formula, symmetry, system, method, density of electronic states g(E) within roughly 0.2 eV on either side of the Fermi level [states/eV per atom], E(ε) − E(0) [meV per atom], stress along the uniaxial loading direction (positive for tension) [GPa]
As3 Na1 Zn4, R-3m, +0.8% uniaxial deformation along [11-20], GGA-PBEsol, 0.059, 0.256, 0.641